{"compound": "Sb(0001) [R-3m]/ZrMo₂(100) [Fd-3m] interface", "method": "r²SCAN+rVV10", "ideal work of separation [J/m²]": 2.96, "shortest film–substrate distance [angstrom]": 2.77, "contact potential across the interface [eV]": 0.346}
{"compound": "Pa-3 MgSe2(100) on Pn-3m Ag2O(110), fit 3", "method": "r²SCAN+rVV10 with HSE06 band edges", "valence band offset (film relative to the substrate) [eV]": -0.206, "conduction band offset (film relative to the substrate) [eV]": 1.43}
{"compound": "FeNi₃(111) [Pm-3m]/Xe(111) [Fm-3m] interface", "method": "r²SCAN+rVV10", "remark": "this method failed a lab check: work of separation", "ideal work of separation [J/m²]": 0.238}
{"compound": "BeO(10-10) [P6₃mc]/AlInN₂(110) [Pmc2₁] [wurtzite (10-10)] interface", "method": "r²SCAN+rVV10", "ideal work of separation [J/m²]": 1.01, "shortest film–substrate distance [angstrom]": 1.74, "dipole potential step across the interface [eV]": -0.315}
{"compound": "Pbam PbZrO3(001) on F-43m GaAs(100), fit 2", "method": "r²SCAN+rVV10", "ideal work of separation [J/m²]": 1.22, "shortest film–substrate distance [angstrom]": 1.88, "dipole potential step across the interface [eV]": -0.668}
{"compound": "BiCuS₂(001) [Pnma] covered by AuSn(10-10) [P6₃/mmc]", "method": "r²SCAN+rVV10 with HSE06 band edges", "remark": "this method failed a lab check: a barrier's change between two metals on one substrate", "Φ_Bn [eV]": -0.0619, "Φ_Bp [eV]": 1.26}
{"compound": "BaTiO₃(010) [Amm2] covered by NdHg(100) [Pm-3m]", "method": "r²SCAN+rVV10 with HSE06 band edges", "remark": "this method failed a lab check: a barrier's change between two metals on one substrate; 4f levels left out", "Φ_Bn [eV]": 0.107, "Φ_Bp [eV]": 3.41}
{"compound": "Rh(001) on a LaPO₄(010) (monazite structure) substrate", "method": "r²SCAN+rVV10 with HSE06 band edges", "Φ_Bn [eV]": 4.06}
{"compound": "WS₂/GeBi₂Te₄ vdW heterojunction", "method": "r²SCAN+rVV10 with HSE06 band edges", "remark": "this method failed a lab check: barrier for holes", "valence band offset (bottom layer relative to the top layer) [eV]": 0.464}
{"compound": "R-3c InF3(10-14) on Fd-3m Ca2Nb2O7(110)", "method": "r²SCAN+rVV10 with HSE06 band edges", "valence band offset (film relative to the substrate) [eV]": -4.11, "conduction band offset (film relative to the substrate) [eV]": -0.600}
{"compound": "Cu(111) on PbF2(111) (fluorite structure)", "method": "r²SCAN+rVV10", "remark": "this method failed a lab check: a work of adhesion's change between two substrates", "ideal work of separation [J/m²]": 0.650, "adhesion work (no more than twice the surface energy of the metal) [J/m²]": 0.654, "contact angle θ [°]": 130}
{"compound": "Y₃ScO₆", "space_group": "#148", "method": "r²SCAN", "ρ_calc [g/cm3]": 4.80, "E_compound − E_competing phases [meV per atom]": -5, "crystal binding energy relative to isolated atoms [eV per atom]": 7.22}
{"compound": "Li₂Se(110) [Fm-3m] on a ZrSiO₄(100) [I4₁/amd] substrate", "method": "r²SCAN+rVV10 with HSE06 band edges", "valence band offset (film relative to the substrate) [eV]": 2.72, "conduction band offset (film relative to the substrate) [eV]": -0.0965}
{"compound": "In₀.₀₆₂₅Al₀.₅₆₂₅Ga₀.₃₇₅N/InₓAl₁₋ₓN (x = 0.125) on a (0001) AlN substrate", "method": "HSE06 + SOC", "remark": "this method failed a lab check: barrier for holes", "valence band offset (first layer relative to the second layer) [eV]": 0.295}
{"compound": "R-3c CaCO3(10-14) on P3121 GaPO4(0001)", "method": "r²SCAN+rVV10", "shortest film–substrate distance [angstrom]": 1.81, "dipole potential step across the interface [eV]": -1.49}
{"compound": "Zr₃Hf on top of amorphous Al₂O₃", "method": "r²SCAN with HSE06 band edges", "remark": "a learned potential made the glass; doubtful", "Φ_Bp [eV]": 4.64}
{"compound": "PtSeTe/WS₂ vdW heterojunction", "method": "HSE06 with r²SCAN's spin-orbit shift", "theoretical bandgap of the bottom layer [eV]": 2.04, "theoretical bandgap of the top layer [eV]": 1.13}
{"compound": "P63/mmc MgMoN2(10-12) on P4mm BaTiO3(100)", "method": "r²SCAN+rVV10 with HSE06 band edges", "valence band offset (film relative to the substrate) [eV]": 3.04, "conduction band offset (film relative to the substrate) [eV]": 1.03}
{"compound": "InₓGa₁₋ₓAs (x = 0.25)/In₀.₁₈₇₅Al₀.₃₁₂₅Ga₀.₅As on a (001) GaAs substrate", "method": "HSE06 + SOC", "conduction band offset (second layer relative to the first layer) [eV]": 0.396, "valence band offset (first layer relative to the second layer) [eV]": 0.204, "theoretical bandgap of the first layer [eV]": 0.950, "theoretical bandgap of the second layer [eV]": 1.55}
{"compound": "Pm-3m RuAl(100) on I4/mmm CaO2(001)", "method": "r²SCAN+rVV10 with HSE06 band edges", "remark": "this method failed a lab check: a barrier's change between two metals on one substrate", "Φ_Bn [eV]": 3.79, "Φ_Bp [eV]": 1.32}
{"compound": "BaCu₂Se₂(101) [Pnma] on a Bi₂Te₂Se(0001) [R-3m] substrate", "method": "r²SCAN+rVV10 with HSE06 band edges", "valence band offset (film relative to the substrate) [eV]": 0.607, "conduction band offset (film relative to the substrate) [eV]": 2.00}
{"compound": "P63/mmc Ta2AlC(0001) on P63/mmc Cd(0001)", "method": "r²SCAN+rVV10", "ideal work of separation [J/m²]": 3.31, "shortest film–substrate distance [angstrom]": 3.02, "contact potential across the interface [eV]": 1.27}
{"compound": "K₂Te(110) [Fm-3m]/La₂TiO₅(100) [Pnma] interface", "method": "r²SCAN+rVV10", "ideal work of separation [J/m²]": 0.865, "shortest film–substrate distance [angstrom]": 2.60, "dipole potential step across the interface [eV]": 0.0870}
{"compound": "K₂O(111) [Fm-3m]/Ag₂ZnSnS₄(001) [I-42m] interface", "method": "r²SCAN+rVV10", "ideal work of separation [J/m²]": 0.843, "shortest film–substrate distance [angstrom]": 2.01, "dipole potential step across the interface [eV]": -2.21}
{"compound": "SrS(100) [Fm-3m] on a BaZrO₃(100) [Pm-3m] substrate, lattice match 2", "method": "r²SCAN+rVV10 with HSE06 band edges", "valence band offset (film relative to the substrate) [eV]": 1.33, "conduction band offset (film relative to the substrate) [eV]": 0.0682}
{"compound": "Bi(0001) on a MgF₂(110) (rutile structure) substrate", "method": "r²SCAN+rVV10 with HSE06 band edges", "Φ_Bn [eV]": 2.56}
{"compound": "InP(110) [F-43m] on a LaAlO₃(11-20) [R-3c] substrate", "method": "r²SCAN+rVV10 with HSE06 band edges", "valence band offset (film relative to the substrate) [eV]": 2.49, "conduction band offset (film relative to the substrate) [eV]": -1.37}
{"compound": "Fm-3m PbSe(100) on Fm-3m KF(100)", "method": "r²SCAN+rVV10", "ideal work of separation [J/m²]": 0.287, "shortest film–substrate distance [angstrom]": 2.48, "dipole potential step across the interface [eV]": 1.31}
{"compound": "ZnSiO₃(100) [C2/c] covered by Ir(111) [Fm-3m]", "method": "r²SCAN+rVV10 with HSE06 band edges", "remark": "this method failed a lab check: a barrier's change between two metals on one substrate", "Φ_Bn [eV]": 3.03, "Φ_Bp [eV]": 2.52}
{"compound": "Co₂Si(100) [Pnma]/K₂S₃(010) [Cmc2₁] interface, lattice match 2", "method": "r²SCAN+rVV10", "remark": "this method failed a lab check: work of separation", "ideal work of separation [J/m²]": 2.61}
{"compound": "Cmcm DyCl3(021) on P63/mmc MoSe2(0001)", "method": "r²SCAN+rVV10", "ideal work of separation [J/m²]": 0.136, "shortest film–substrate distance [angstrom]": 3.34, "dipole potential step across the interface [eV]": -0.0518}
{"compound": "Sn(100) on a SiO₂(110) (rutile structure) substrate", "measured": "Sn on SiO2: work of adhesion = 0.253 J/m² (505 K, liquid metal, in ultrahigh vacuum, sessile drop)", "method": "r²SCAN+rVV10", "remark": "this method failed a lab check: a work of adhesion's change between two substrates", "ideal work of separation [J/m²]": 0.600, "adhesion work (no more than twice the surface energy of the metal) [J/m²]": 0.597, "contact angle θ [°]": 89.7}